{"formula": "GaN(10-10) surface without adsorbates", "case": "reaction SiH4(g) → SiH3* + H* (dissociative adsorption; SiH3 goes to the N atom and H to the Ga atom) at two bonded surface atoms (bare Ga and bare N), surface cell area 1.32 nm²", "xc": "transition-state theory on r2SCAN+rVV10", "remark": "this method missed its lab check on barriers", "log10 of the reaction rate per free site in s⁻¹ from the gas at 1 Torr and 700 °C": 3.6, "log10 of the reaction rate per free site in s⁻¹ from the gas at 1 Torr and 900 °C": 3.5, "log10 of the reaction rate per free site in s⁻¹ from the gas at 1 Torr and 1100 °C": 3.5, "base-10 logarithm of the rate constant (s⁻¹) at 700 °C, with the adsorbed state as the initial state": 10.7, "base-10 logarithm of the rate constant (s⁻¹) at 900 °C, with the adsorbed state as the initial state": 10.9, "base-10 logarithm of the rate constant (s⁻¹) at 1100 °C, with the adsorbed state as the initial state": 11.0}
{"formula": "fluorinated β-Ga2O3(010), with 2.9 terminal F and 8.7 bridging F per nm²", "case": "etch step HF(g) → F (on 1 Ga) + H (on 1 O) (HF splitting its H-F bond, starting over Ga and O), 1.37 nm² cell", "xc": "transition-state theory on HSE06-D3(BJ)//r2SCAN+rVV10", "remark": "not checked against measurements; a higher saddle may lie on the way; the surface is metastable, as it has a lower form", "log10 of the reaction rate per free site in s⁻¹ from the gas phase at 1 Torr and 600 °C": 3.0, "log10 of the forward rate constant (s⁻¹) at 25 °C, starting from the adsorbed reactant": -4.4, "log10 of the forward rate constant (s⁻¹) at 250 °C, starting from the adsorbed reactant": 3.1, "log10 of the forward rate constant (s⁻¹) at 600 °C, starting from the adsorbed reactant": 7.2}
{"formula": "amorphous SiO2 with a free OH coverage of 1.4 per nm²", "case": "ligand transfer O* + SOCl2 → O-SOCl* + Cl*, which hands Cl to a top Si atom (originally bonded to 4 O), surface unit cell of 1.45 nm²", "xc": "transition-state theory on r2SCAN+rVV10", "remark": "not checked against measurements; one patch of a glass that a learned potential made; the barrier may be largely the molecule's release from another site; the site is in a strained three-membered ring; the surface is metastable, as it has a lower form", "log10 of the reaction rate per free site (s⁻¹) from the gas at 1 Torr and 150 °C": -10.5, "log10 of the reaction rate per free site (s⁻¹) from the gas at 1 Torr and 250 °C": -8.4, "log10 of the reaction rate per free site (s⁻¹) from the gas at 1 Torr and 350 °C": -7.0, "base-10 logarithm of the forward rate constant in s⁻¹ at 150 °C, with the adsorbed state as the initial state": -5.7, "base-10 logarithm of the forward rate constant in s⁻¹ at 250 °C, with the adsorbed state as the initial state": -2.0, "base-10 logarithm of the forward rate constant in s⁻¹ at 350 °C, with the adsorbed state as the initial state": 0.4}
{"formula": "H-terminated Si(111) (one H per surface Si atom)", "case": "etch step (*Si)GeH3 + H2O(g) → *SiH + GeH3(OH)(g) (H2O breaking the last Ge-Si back bond), 1.15 nm² supercell", "xc": "transition-state theory on r2SCAN+rVV10", "remark": "this method missed its lab check on barriers", "log10 of the reaction rate per free site in s⁻¹ from the gas phase at 1 Torr and 25 °C": -26.4, "log10 of the reaction rate per free site in s⁻¹ from the gas phase at 1 Torr and 250 °C": -14.2, "log10 of the reaction rate per free site in s⁻¹ from the gas phase at 1 Torr and 600 °C": -7.6, "log10 of the forward rate constant (s⁻¹) at 25 °C, starting from the adsorbed reactant": -20.4}
{"formula": "GaAs (001) (clean, c(4x4) beta reconstruction)", "case": "reaction PH3(g) → PH2* + H* (dissociative adsorption) at the two atoms of one dimer (bare As and bare As), middle dimer of the dimer group, 1.28 nm² slab cell", "xc": "transition-state theory on RPBE//r2SCAN+rVV10", "remark": "r2SCAN+rVV10 missed its lab check on barriers", "log10 of the reaction rate per free site in s⁻¹ from the gas at 1 Torr and 400 °C": -12.5, "log10 of the reaction rate per free site in s⁻¹ from the gas at 1 Torr and 550 °C": -9.6, "log10 of the reaction rate per free site in s⁻¹ from the gas at 1 Torr and 700 °C": -7.6}
{"formula": "pristine rutile SnO2(110)", "case": "etch step CHF3(g) → CF2 (near the surface, with no covalent bond to it) + F (on 1 Sn) + H (on 1 O) (CHF3 breaking its C-F bond), 1.29 nm² supercell", "xc": "transition-state theory on RPBE//r2SCAN+rVV10", "remark": "not checked against measurements; sensitive to the slab's thickness", "log10 of the reaction rate per free site in s⁻¹ from the gas phase at 1 Torr and 25 °C": -9.4, "log10 of the reaction rate per free site in s⁻¹ from the gas phase at 1 Torr and 250 °C": -4.6, "log10 of the reaction rate per free site in s⁻¹ from the gas phase at 1 Torr and 600 °C": -1.7}
{"formula": "Cu(100) at zero adsorbate coverage", "case": "etch step CHF3(g) → CHF2 (on 1 Cu) + F (on 3 Cu) (CHF3 breaking its C-F bond), surface unit cell of 1.01 nm²", "xc": "transition-state theory on rev-vdW-DF2//r2SCAN+rVV10", "remark": "not checked against measurements", "log10 of the reaction rate per free site (s⁻¹) from the gas at 1 Torr and 25 °C": -20.2, "log10 of the reaction rate per free site (s⁻¹) from the gas at 1 Torr and 250 °C": -10.0, "log10 of the reaction rate per free site (s⁻¹) from the gas at 1 Torr and 600 °C": -4.2, "base-10 logarithm of the forward rate constant in s⁻¹ at 25 °C, with the adsorbed state as the initial state": -11.7}
{"formula": "clean Si(001)-2×1", "case": "reaction C2H2(g) → C2H2* (addition to dangling bonds; one C atom bonds to each site) at the two atoms of one dimer (bare Ge and bare Ge), 2.36 nm² cell", "xc": "transition-state theory on r2SCAN+rVV10", "remark": "this method missed its lab check on barriers", "log10 of the reaction rate per free site in s⁻¹ from the gas at 1 Torr and 600 °C": 4.8, "log10 of the reaction rate per free site in s⁻¹ from the gas at 1 Torr and 800 °C": 4.4, "log10 of the reaction rate per free site in s⁻¹ from the gas at 1 Torr and 1000 °C": 4.2, "base-10 logarithm of the rate constant (s⁻¹) at 400 °C, with the adsorbed state as the initial state": 10.5, "base-10 logarithm of the rate constant (s⁻¹) at 600 °C, with the adsorbed state as the initial state": 10.8, "base-10 logarithm of the rate constant (s⁻¹) at 800 °C, with the adsorbed state as the initial state": 11.1}
{"formula": "clean (001) surface of germanium with 2×1 periodicity", "case": "reaction PH3(g) → PH2* + H* (dissociative adsorption) at neighbouring atoms of two dimers in one row (bare Ge and bare Ge), surface cell area 2.56 nm²", "xc": "transition-state theory on r2SCAN+rVV10", "remark": "this method missed its lab check on barriers", "log10 of the reaction rate per free site in s⁻¹ from the gas at 1 Torr and 500 °C": 4.7, "base-10 logarithm of the rate constant (s⁻¹) at 300 °C, with the adsorbed state as the initial state": 7.5, "base-10 logarithm of the rate constant (s⁻¹) at 400 °C, with the adsorbed state as the initial state": 8.2, "base-10 logarithm of the rate constant (s⁻¹) at 500 °C, with the adsorbed state as the initial state": 8.7}
{"formula": "amorphous InGaZnO4 with a surface OH concentration of 6.9 per nm²", "case": "reaction O-SnMe(NMe2)2* + H2O → O-SnMe(NMe2)(OH)* + HNMe2 (co-reactant's ligand exchange; following O-H* + SnMe(NMe2)3 → O-SnMe(NMe2)2* + HNMe2; the grafted Sn is bonded to two O of the surface), surface cell area 1.16 nm²", "xc": "transition-state theory on rev-vdW-DF2//r2SCAN+rVV10", "remark": "r2SCAN+rVV10 missed its lab check on barriers; a higher saddle may lie on the way; one patch of a glass that a learned potential made", "log10 of the reaction rate per free site in s⁻¹ from the gas at 1 Torr and 200 °C": 4.8, "log10 of the reaction rate per free site in s⁻¹ from the gas at 1 Torr and 300 °C": 4.3, "log10 of the reaction rate per free site in s⁻¹ from the gas at 1 Torr and 400 °C": 3.9, "base-10 logarithm of the rate constant (s⁻¹) at 100 °C, with the adsorbed state as the initial state": 5.5, "base-10 logarithm of the rate constant (s⁻¹) at 200 °C, with the adsorbed state as the initial state": 6.9, "base-10 logarithm of the rate constant (s⁻¹) at 300 °C, with the adsorbed state as the initial state": 7.8}
{"formula": "bare (-111) surface of monoclinic ZrO2", "case": "etch step *Zr + *OH + HBr(g) → *Zr-Br + H2O(g) (HBr turning OH into H2O; once the site has reacted with 1 HBr), surface unit cell of 1.33 nm²", "xc": "transition-state theory on RPBE//r2SCAN+rVV10", "remark": "not checked against measurements", "log10 of the reaction rate per free site (s⁻¹) from the gas at 1 Torr and 600 °C": 1.8}
{"formula": "Si0.75Ge0.25(001)-(2×1) with H background coverage around the reaction site, fully strained to Si (−1.0%)", "case": "reaction Ge2H6(g) → GeH3* + GeH3* (dissociative adsorption) at the two atoms of one dimer (bare Ge and bare Ge), surface cell area 2.36 nm²", "xc": "transition-state theory on r2SCAN+rVV10", "remark": "this method missed its lab check on barriers; one random arrangement of the alloy", "log10 of the reaction rate per free site in s⁻¹ from the gas at 1 Torr and 400 °C": -1.1, "log10 of the reaction rate per free site in s⁻¹ from the gas at 1 Torr and 600 °C": -0.4, "log10 of the reaction rate per free site in s⁻¹ from the gas at 1 Torr and 800 °C": 0.1, "log10 of the reaction rate per free site in s⁻¹ from the gas at 1 Torr and 1000 °C": 0.4, "base-10 logarithm of the rate constant (s⁻¹) at 400 °C, with the adsorbed state as the initial state": 6.4, "base-10 logarithm of the rate constant (s⁻¹) at 600 °C, with the adsorbed state as the initial state": 7.8}
{"formula": "F/NH-terminated a-Si3N4 (4.3 F/nm², 4.3 NH/nm²)", "case": "etch step (*N)SiF3 + HF(g) → *NH + SiF4(g) (HF breaking the last Si-N back bond; once the site has reacted with 2 HF), Si center with bond distances of 1.57, 1.58 and 1.58 Å to F and 1.67 Å to N before reaction, 1.67 Å bond cleaved, 1.16 nm² simulation cell", "xc": "transition-state theory on rev-vdW-DF2//r2SCAN+rVV10", "remark": "r2SCAN+rVV10 missed its lab check on barriers; its edge-sharing tetrahedra may be unusually reactive; one patch of a glass that a learned potential made; one site of one small amorphous model; the surface is metastable, as it has a lower form", "log10 of the reaction rate per free site in s⁻¹ from the gas phase at 1 Torr and 25 °C": -7.4, "log10 of the reaction rate per free site in s⁻¹ from the gas phase at 1 Torr and 250 °C": -3.4, "log10 of the reaction rate per free site in s⁻¹ from the gas phase at 1 Torr and 600 °C": -1.1, "log10 of the forward rate constant (s⁻¹) at 25 °C, starting from the adsorbed reactant": -2.6, "log10 of the forward rate constant (s⁻¹) at 250 °C, starting from the adsorbed reactant": 3.3, "log10 of the forward rate constant (s⁻¹) at 600 °C, starting from the adsorbed reactant": 6.4}
{"formula": "AlOF in the amorphous phase", "case": "ligand transfer F* + SiHCl(CH3)2 → Cl* + SiHF(CH3)2, which hands Cl to a top Al atom (originally bonded to 4 F and 2 O), surface unit cell of 1.39 nm²", "xc": "transition-state theory on HSE06-D3(BJ)//r2SCAN+rVV10", "remark": "r2SCAN+rVV10 missed its lab check on barriers; one site of one small amorphous model; the starting site has a lower form", "log10 of the reaction rate per free site (s⁻¹) from the gas at 1 Torr and 150 °C": -4.7, "log10 of the reaction rate per free site (s⁻¹) from the gas at 1 Torr and 250 °C": -3.7, "log10 of the reaction rate per free site (s⁻¹) from the gas at 1 Torr and 350 °C": -2.9, "base-10 logarithm of the forward rate constant in s⁻¹ at 150 °C, with the adsorbed state as the initial state": -2.1, "base-10 logarithm of the forward rate constant in s⁻¹ at 250 °C, with the adsorbed state as the initial state": 0.7, "base-10 logarithm of the forward rate constant in s⁻¹ at 350 °C, with the adsorbed state as the initial state": 2.6}
{"formula": "clean bixbyite-type In2O3(111)", "case": "etch step CH3F(g) → CH3 (on 1 O) + F (on 2 In) (CH3F breaking its C-F bond), 1.78 nm² supercell", "xc": "transition-state theory on rev-vdW-DF2//r2SCAN+rVV10", "remark": "not checked against measurements", "log10 of the reaction rate per free site in s⁻¹ from the gas phase at 1 Torr and 25 °C": -14.1, "log10 of the reaction rate per free site in s⁻¹ from the gas phase at 1 Torr and 250 °C": -6.6, "log10 of the reaction rate per free site in s⁻¹ from the gas phase at 1 Torr and 600 °C": -2.4, "log10 of the forward rate constant (s⁻¹) at 25 °C, starting from the adsorbed reactant": -12.9, "log10 of the forward rate constant (s⁻¹) at 250 °C, starting from the adsorbed reactant": -1.9, "log10 of the forward rate constant (s⁻¹) at 600 °C, starting from the adsorbed reactant": 4.1}
{"formula": "4H-SiC(000-1), otherwise H-terminated", "case": "reaction CH3Cl(g) → CH3* + Cl* (dissociative adsorption) at two neighbouring top atoms (bare C and bare C), surface cell area 0.98 nm²", "xc": "transition-state theory on RPBE//r2SCAN+rVV10", "remark": "r2SCAN+rVV10 missed its lab check on barriers; a higher saddle may lie on the way; a spin crossing wasn't calculated", "log10 of the reaction rate per free site in s⁻¹ from the gas at 1 Torr and 1100 °C": -1.6, "log10 of the reaction rate per free site in s⁻¹ from the gas at 1 Torr and 1350 °C": -0.8, "log10 of the reaction rate per free site in s⁻¹ from the gas at 1 Torr and 1600 °C": -0.1}